Calculated properties

polar orthorhombic Hf<sub>0.5</sub>Zr<sub>0.5</sub>O<sub>2</sub> (space group 29) with cation-site Al at 6.25% and compensating O vacancies on 1.56% of the O sublattice (single-domain (111) epitaxial film at 0% in-plane biaxial strain, single Hf<sub>15</sub>Zr<sub>15</sub>Al<sub>2</sub>O<sub>63</sub> SQS, 1 ∥ long axis, 3 ∥ polarization defined relative to the fluorite phase) was studied in r²SCAN (remark: not checked against measurements), where its stiffness coefficient C11 equals 306 GPa, its stiffness coefficient C22 equals 388 GPa, its stiffness coefficient C33 equals 396 GPa, its stiffness coefficient C23 equals 132 GPa, its stiffness coefficient C13 equals 92 GPa and its stiffness coefficient C12 equals 120 GPa.
Within LAK, Rb<sub>4</sub>Au<sub>7</sub>Sn<sub>2</sub> (space group R-3m, no. 166) (r²SCAN geometry) is found to have an average Fermi velocity of 5.37 ×10⁵ m/s.
Within HSE06, a C dangling bond (backed by three Si, a C adatom over a second-layer C) with N in place of the C near the interface of SiO2 on the polar faces of 4H-SiC (a-SiO<sub>2</sub>, 0.4 Å from interface 1 with the Si-terminated (0001) face of 4H-SiC) (remark: one site in one model; includes a wider rearrangement of the stack; not checked against measurements) is found to have a passivation reaction energy (negative if exothermic) exchanging atoms with N2 molecules and graphite (Fermi level at mid-gap of 4H-SiC) of -0.45 eV.
the gas-phase reaction SiCl3(CH2CH2CH3) + cyclo[OSiH2OSiH2OSiH2OSiH2] → SiCl2(CH2CH2CH3)(OSiH2OSiH2OSiH2OSiH2Cl) (second reactant: a molecular model of a siloxane ring of four Si; surface modeled: silica) was studied in transition-state theory with Eckart tunneling on ωB97M-V//ωB97X-D3(BJ) (remark: not checked against measurements; part of the path wasn't followed, so the barrier may be higher), where its common logarithm of the high-pressure limiting rate coefficient in cm³ molecule⁻¹ s⁻¹ at 100 °C equals -31.8, its common logarithm of the high-pressure limiting rate coefficient in cm³ molecule⁻¹ s⁻¹ at 200 °C equals -28.6, its common logarithm of the high-pressure limiting rate coefficient in cm³ molecule⁻¹ s⁻¹ at 300 °C equals -26.5 and its common logarithm of the high-pressure limiting rate coefficient in cm³ molecule⁻¹ s⁻¹ at 400 °C equals -25.0.
Within ωB97M-V/SMD//B3LYP-D4 with 12 explicit outer waters, aqueous [NbCl5(H2O)] (octahedral, singlet) is found to have a total IAO charge on the outer water molecules of 0.33 e.
Within r²SCAN+rVV10, polar orthorhombic HfO<sub>2</sub> (space group 29) with cation-site Gd at 12.5% and compensating O vacancies on 3.12% of the O sublattice ((111)-oriented film at -2% biaxial strain, single Hf<sub>28</sub>Gd<sub>4</sub>O<sub>62</sub> special quasirandom structure) (remark: not checked against measurements; 4f levels left out) is found to have a computed band gap (counting any defect levels) of 4.25 eV.
Within PBE0-D3(BJ)/SMD//B3LYP-D4, Si–O bond cleavage in Si(OH)<sub>3</sub>-OSn(OH)<sub>3</sub> (tin silicate cluster model) by HF in aqueous solution (3 extra explicit H2O, [etchant] = 1 M, associative pathway) (remark: this method missed its lab check; the metal has fewer neighbors than in many solids, so may react far more easily than its film; the metal may hold too few waters; forms with a further bridge, which can be much lower, were left out) is found to have a Gibbs free energy of activation ΔG‡ at 25 °C for the greatest climb from the reactants or any previously reached minimum of 64.6 kJ mol⁻¹ and a log10(k<sub>Eyring</sub>/s⁻¹) per bond at 25 °C with 1 mol/L etchant of 1.5.
Within harmonic transition-state theory on RPBE//rev-vdW-DF2, Ni(111): cyclo[CH(CH<sub>2</sub>CH<sub>3</sub>)CH<sub>2</sub>CH<sub>2</sub>CH<sub>2</sub>CH<sub>2</sub>]* → cyclo[C(CH<sub>2</sub>CH<sub>3</sub>)CH<sub>2</sub>CH<sub>2</sub>CH<sub>2</sub>CH<sub>2</sub>]* + H* is found to have a log10 of the reverse reaction rate per site in s⁻¹ at unit coverages and 300 °C of 8.8 and a log10 of the reactive sticking coefficient at 300 °C of -19.3.
Within HSE06-D3(BJ)//r²SCAN+rVV10, the etch step (*Si)2SiCl2 → the surface without it + SiCl2(g) (SiCl2 leaving; once the site has reacted with 1 HCl) on Si(111) with every top Si atom bearing a single Cl (surface unit cell of 1.15 nm²) (remark: r2SCAN+rVV10 missed its lab check on barriers; includes the strain of a crowded layer) is found to have an E<sub>a</sub> of 1.99 eV, a reverse activation energy from an intermediate of 0.18 eV and an overall activation energy with desorption included, taken as the largest climb from any state to a later one of 2.41 eV.
14.3 O atoms/nm² at the interface between CsCl-type RuAl(110) and CsCl-type RuAl(110) (stack given from the bottom upwards, close-packed rows aligned) was studied in PBEsol + Landauer transport (remark: the same calculation in r2SCAN missed its lab check on sharp joins of pure metals; an idealized interface; its magnetic state is unsure; a lower structure may exist), where its resistance-area product equals 5.99 fΩ m², its average probability of electron reflection equals 89.1 % and its Landauer conductance per unit area equals 0.1488 ×10¹⁵ S/m².
Within HISS, V_O near an interface of HfO<sub>2</sub>/SiO<sub>2</sub>/Si(001) (0.7 Å into the amorphous SiO2 from interface 1, the upper (001) face of Si against SiO2, total charge 0, reaction: Si-Si + HF → Si-F + H-Si) (remark: one path at one site in one model; an end point may not be fully relaxed; not checked against measurements) is found to have a back-reaction barrier, E<sub>b</sub>,rev of 3.13 eV.
Within r²SCAN, an O atom (bonded to 1 Ga and 2 Zn; 1.72 Å from the defect) at interstitial H (charge +1; as a hydroxyl; nearest metals Ga at 2.5 Å, Zn at 2.5 Å, Zn at 2.5 Å, Zn at 2.6 Å and Zn at 2.9 Å) in amorphous In-Ga-Zn oxide (In:Ga:Zn = 1:1:4) (remark: such values missed their lab check; a learned potential made the glass) is found to have a ¹⁷O quadrupolar coupling constant C_Q of -3.55 MHz and a η (EFG) of 0.48.
Within LAK on r²SCAN geometries, an H atom (neighbours In at 1.75 Å (which has 3 O), In at 1.90 Å (4 O); nearest O at 2.31 and 2.71 Å) at interstitial H (charge -1; as H on metal; nearest metals In at 1.7 Å, In at 1.9 Å, In at 2.7 Å, In at 2.8 Å and In at 3.4 Å) in amorphous indium-zinc oxide (1:1 In:Zn) (remark: such values missed their lab check, which had only other elements; a learned potential made the glass; usually not the lowest form at this charge) is found to have a quadrupolar coupling C_Q(²H) of 0.077 MHz and a η (EFG) of 0.33.
Within HSE06 on r²SCAN geometries, an In atom (neighbours O at 2.05, 2.09, 2.12, 2.21 and 2.36 Å; nearest metal Ga at 3.34 Å; 2.26 Å from the defect) at an O vacancy (charge +1; the missing O was bonded to 3 In; nearest metals In at 1.9 Å, In at 2.2 Å, In at 2.3 Å, Ga at 3.0 Å and Zn at 3.1 Å) in amorphous InGaZnO_x (In/Ga/Zn molar ratio 4/2/3) (remark: a learned potential made the glass; it may ionize in a larger cell; this form is never the stable one in HSE06) is found to have a l = 0 component of the spin population in the atom's PAW augmentation sphere of 0.012 electrons, a p contribution to the atom's net spin in its projector augmented-wave (PAW) sphere of 0.011 electrons and a spin-up minus spin-down d occupation in the atom's PAW sphere of 0.005 electrons.
Within PBEsol ΔSCF on r²SCAN+rVV10 geometries, a Cl atom (in ClMoO2; bonded to Mo) of the adsorbed product of the step N-H* + MoO2Cl2 → N-MoO2Cl* + HCl on GaN(10-10), with one NH2 on each top Ga and one H on each top N (coverage 1.01 per nm²) (remark: its lab check passed, but had no case like this; the product may have lower forms) is found to have a Cl 2p3/2 core ionization energy (relative to the vacuum level of the surface with no adsorbate, calibrated using one experimental peak) of 202.55 eV.
Within r²SCAN+rVV10//rev-vdW-DF2, the surface reaction Al(Me-amd)I(ads) → Al(Me-amd)(ads) + I(ads) on NiAl(110) with mixed Al/Ni termination (Me-amd: N,N'-dimethylacetamidinate) (remark: the same calculation in rev-vdW-DF2 missed its lab check; the saddle has no imaginary mode on a rigid slab) is found to have an E<sub>a</sub> from the adsorbed reactant of 0.11 eV.
a ligand-exchange intermediate for SiCl<sub>4</sub>(g) + AlH(CH<sub>3</sub>)<sub>2</sub>(g) → SiHCl<sub>3</sub>(g) + Al(CH<sub>3</sub>)<sub>2</sub>Cl(g) (singlet, with both the reactant and the product bonds) was studied in ωB97X-D3(BJ), where its Al–Cl distance (bond formed in the reaction) equals 2.32 angstrom and its Al-Cl Mayer bond order (bond formed by the reaction) equals 0.56.
A surface Cu atom (bonded to 9 Cu, and to S of the adsorbate; 0.1 Å above the adsorbate-free surface's top heavy atom) beside intact adsorbed H2S on bare Cu(111) (coverage 1.14 per nm²) was studied in r²SCAN on r²SCAN+rVV10 geometries, where its Bader atomic charge q(Cu) in the electronic ground state equals 0.08 e and its Bader charge of Cu with the core hole (hole charge included) equals 0.59 e.
An O atom (in OS; bonded to S, and to Ru of the surface) of reacted SOCl2 (split into OS (on Ru) and 2 × Cl (on Ru)) on Ru(0001), with a quarter layer of O in hcp hollows (2×2) (coverage 0.99 per nm²) was studied in r²SCAN ΔSCF on r²SCAN+rVV10 geometries (remark: other products may be lower), where its Fermi-referenced O 1s XPS binding energy calibrated to a single measured peak equals 529.90 eV.
the gas-phase reaction TaCl4(NMe2) → TaHCl4 + MeN=CH2 was studied in CCSD(T)//PBE0-D3(BJ) (remark: not checked against measurements; the saddle lies below the separated products), where its ΔH‡ (298 K), one step equals 179.5 kJ mol⁻¹.
an isolated system of one neutral selenium atom and one neutral tungsten atom (lowest electronic state found, relative to the separated-atom limit) was studied in scalar-relativistic CCSD(T) (remark: not checked against measurements; lacks spin-orbit coupling, which matters here; less sure, as one determinant describes the pair poorly), where its interaction energy at a separation of 2 Å equals -3.345 eV and its interaction energy at a separation of 2.2 Å equals -3.962 eV.
Within r²SCAN+rVV10, the reaction Mo(NMe2)4 → C8H23MoN4* + H* (by C-H scission; Mo(NMe2)4 = tetrakis(dimethylamido)molybdenum) at a full inhibitor layer of aniline (bound by aniline → C6H6N* + ½ H2; 2.6 per nm²), less one molecule per cell, on clean molybdenum (110) surface (1.54 nm² surface unit cell) (remark: not checked against measurements) is found to have a transition-state energy relative to the separated reactants of -0.41 eV, a transition-state energy difference between the inhibited and uninhibited surfaces (inhibited − uninhibited, each at its best site) of 3.54 eV and a reaction energy from the separated reactants to the adsorbed products of -1.54 eV.
an isolated Pd atom on suspended defect-free single-layer h-BN, strained 6% biaxially in tension was studied in HSE06+rVV10 on r²SCAN+rVV10 geometries (remark: not checked against measurements), where its activation energy for penetration of the sheet from the site where it lands equals 4.02 eV.
the intermediate in the aqueous cleavage of the Si-Cl bond of Si(OSiH3)(OH)2-Cl (a cluster model of SiO2 with leftover Cl) by acid hydrolysis with H3O⁺ (3 further explicit waters, etchant at 1 mol/L, associative path; at this point: adduct) was studied in ωB97M-V/SMD//B3LYP-D4, where its Wiberg bond order between the central Si and the leaving Cl equals 0.56, its IAO net charge q(Si) of the central atom equals 1.79 e and its net atomic charge of the leaving Cl from IAO population analysis equals -0.54 e.
Within r²SCAN with a full core hole, an O atom (neighbours Ga at 1.90 Å (which has 6 O), Zn at 1.96 Å (5 O), In at 2.02 Å (5 O); 3.18 Å from the defect) at an O vacancy (charge +2; the missing O was bonded to 3 In and 1 Zn; nearest metals In at 2.4 Å, In at 2.6 Å, Zn at 2.6 Å, In at 2.7 Å and In at 3.3 Å) in amorphous InGaZnO_x (In/Ga/Zn molar ratio 4/1/1) (1 eV broadening, energies calibrated against the measured ZnO peak) (remark: not checked against measurements; a learned potential made the glass) is found to have an O K-edge XANES peak height (absolute cross section, peak 1 of 3) of 0.34 Mb, a σ<sub>peak</sub> (O K-edge, 2nd of 3 peaks) of 1.09 Mb and an O K-edge XAS peak height (absolute cross section, 3rd of 3 peaks) of 0.72 Mb.
gaseous OsH2 (name: osmium dihydride) was studied in B2GP-PLYP-D3(BJ)//ωB97X-D3(BJ) (remark: not checked against measurements; spin-contaminated), where its E(neutral) − E(anion) with both at the neutral equilibrium geometry equals 0.59 eV.
An As-for-In substitution (As<sub>In</sub>) in InAl<sub>7</sub>N<sub>8</sub> (space group Cm, no. 8) (atomically ordered alloy) was studied in DD-RSH-CAM (remark: a further charge may be stable), where its q<sub>max</sub> (stable charge states) equals 2 e and its q<sub>min</sub> (lowest stable charge state) equals 0.00 e.
Within optB88-vdW on rev-vdW-DF2 geometries, an ordered monolayer of the thiol C6H5F9S (R-SH → RS* + ½ H2, R = 1H,1H,2H,2H-perfluorohexyl) on bare Ag(111) substrate (2.78 molecules per square nanometre, with 1 in the computational cell) (remark: not checked against measurements; noisy by about 0.05 eV) is found to have a Φ<sub>bare</sub> of 4.79 eV.
Within r²SCAN+rVV10, the reaction C5HF6O2* + H* → Hhfac at a full inhibitor layer of hexafluoroacetylacetone (enol) (bound by Hhfac + OH* → C5HO2F6* + H2O; 2.7 per nm²) on amorphous Al<sub>2</sub>O<sub>3</sub> surface with an OH density of 7.2 nm⁻² (1.11 nm² surface unit cell) (remark: one patch of a glass that a learned potential made; the slab has a lower form) is found to have a transition-state Bader charge of the reacting Al atom of 2.59 e and a transition-state Bader charge of the reacting H atom of 0.67 e.
Within r²SCAN ΔSCF on r²SCAN+rVV10 geometries, an O atom (in OH; bonded to H, and to Si of the surface) of reacted atomic O (turned into OH (with H from the slab, on Si)) on α-cristobalite SiO2(101) with 4.9 Si-H per nm² (coverage 0.61 per nm²) (remark: not checked against measurements; other products may be lower) is found to have an O 1s CLS relative to O coordinated to 2 H in an isolated H<sub>2</sub>O molecule of -1.33 eV, an initial-state part of BE(O 1s) − BE(1s of O bonded to 2 H in H<sub>2</sub>O gas) of 0.48 eV and an O 1s core-level shift minus its initial-state part, relative to O bonded to 2 H in gas-phase H<sub>2</sub>O of -1.81 eV.
An O atom (bonded to 1 Ga and 3 Zn at 1.95 to 2.07 Å) in amorphous In-Ga-Zn oxide (In:Ga:Zn = 3:1:2) (defect-free, quenched sample 7) was studied in r²SCAN (remark: such values missed their lab check; a learned potential made the glass), where its ¹⁷O quadrupolar coupling constant C_Q equals -3.15 MHz and its η (EFG) equals 0.39.
Within r²SCAN+rVV10, the reaction C3H9OSi* + H2 → C3H10OSi + H* at a full inhibitor layer of (dimethylamino)trimethylsilane (bound by SiMe3(NMe2) + H* → SiC3H9* + C2H7N; 3.4 per nm²) on amorphous TiO<sub>2</sub> surface with an OH density of 4.1 nm⁻² (1.46 nm² surface unit cell) (remark: this method missed its lab check on layers' densities and losses; one patch of a glass that a learned potential made) is found to have an E<sub>TS</sub> − E<sub>IS</sub>, with the adsorbed state as initial state (IS) of 1.70 eV, a transition-state energy relative to the separated reactants of 1.61 eV, a reaction energy from the separated reactants to the adsorbed products of 1.56 eV, an overall reaction energy, separated reactants to separated products of 2.17 eV and a desorption energy of the gaseous by-product of 0.62 eV.